{"compound": "cubic lead titanium oxide", "space_group": "#221", "system": "under 2.5 GPa", "method": "PBE", "unit-cell parameter a [Å]": 3.950, "mass density [g/cm³]": 8.165, "mean NN distance [Å]": 2.139, "smallest first-neighbour distance of lead [Å]": 2.793, "maximum distance from Pb to its first-shell neighbors [Å]": 2.793, "ΔV/V [%]": -1.397, "lab value": "PbTiO3 (P4mm) at ambient pressure: density = 7.9 g/cm³ (single crystal); PbTiO3 (cubic, Pm-3m) at ambient pressure: a = 3.97 Å"}